{"formula": "scandium hafnium nitride (ScHf5N5)", "sg": "P-1", "case": "neutral interstitial nitrogen, 33-atom cell, from the pure elements", "xc": "MACE-MPA-0 (machine-learned potential)", "E_form [eV]": -3.5}
{"formula": "SrRhO6I", "sg": "P312", "case": "neutral interstitial rhodium, 27-atom cell, from the pure elements", "xc": "PBEsol", "E_form [eV]": 2.3}
{"formula": "Mo-Pd compound MoPd12", "sg": "Im-3", "case": "neutral interstitial molybdenum, 26-atom cell, Pd-rich", "xc": "LAK", "remark": "doubtful: it includes the strain energy of another functional's geometry", "E_form [eV]": 3.6}
{"formula": "AlPSiS", "case": "neutral silicon vacancy defect in a sheet, 48-atom cell, from the pure elements", "xc": "HSE06", "remark": "doubtful: it includes the strain energy of another functional's geometry", "E_form [eV]": 2.2}
{"formula": "La-Rh-Ga compound LaRhGa3", "sg": "I4mm", "case": "neutral antisite gallium on the rhodium sublattice, 25-atom cell, from the pure elements", "xc": "r2SCAN+D3(BJ)-ATM", "E_form [eV]": 0.3}
{"formula": "Ta-Nb-Mo compound Ta2NbMo3", "sg": "P4/mmm", "case": "neutral antisite molybdenum on the tantalum sublattice, 24-atom cell, from the pure elements", "xc": "HSE06", "remark": "doubtful: it includes the strain energy of another functional's geometry", "E_form [eV]": 0.2}
{"formula": "Cs2PtCl2Br2", "sg": "Pmm2", "case": "neutral chlorine vacancy defect, 28-atom cell, from the pure elements", "xc": "PBEsol", "E_form [eV]": 3.0}
{"formula": "Ta-W compound Ta3W2", "sg": "I4/mmm", "case": "neutral tantalum vacancy defect (8-fold site), 25-atom cell, W-rich", "xc": "OFR2", "remark": "doubtful: it includes the strain energy of another functional's geometry", "E_form [eV]": 5.0}
{"formula": "indium gallium aluminum antimonide (In3Ga2AlSb6)", "sg": "P2", "case": "neutral antisite aluminum on the gallium sublattice, 24-atom cell, from the pure elements", "xc": "HSE06", "remark": "doubtful: it includes the strain energy of another functional's geometry", "E_form [eV]": -0.1}
{"formula": "V-Pd-Ni compound VPdNi6", "sg": "P4/mmm", "case": "neutral palladium vacancy defect, 32-atom cell, from the pure elements", "xc": "r2SCAN", "remark": "doubtful", "E_form [eV]": 1.2}
{"formula": "lithium calcium thorium telluride (Li2CaThTe4)", "sg": "P2/m", "case": "neutral lithium vacancy defect (site 2 of 2), 32-atom cell, from the pure elements", "xc": "PET-MAD-S 1.6+D3(BJ) (machine-learned potential)", "E_form [eV]": 2.3}
{"formula": "calcium lanthanum selenide (CaLaSe2)", "sg": "P4/mmm", "case": "neutral antisite calcium on the lanthanum sublattice, 32-atom cell, from the pure elements", "xc": "r2SCAN", "E_form [eV]": -0.2}